Simulation summary

Formula; Space group; System; Method; Result
Ta2NiS6; C2/m; -; r2SCAN+rVV10; "shear modulus 27 GPa; elastic modulus (E) 68 GPa"
NaPd4; I4/m; (110) surface; r²SCAN; surface energy σ 1.10 J/m²
K2Co3Ga13; Pmma; -; GGA-PBEsol; "mass density 5.99 g/cc; formation energy ΔE_cp relative to the most competing phases 38 meV/atom; D(E_F) 0.31 per eV per atom"
Mg6TiO8; Cmcm; -; HSE; average volume per atom 9.9 A^3/atom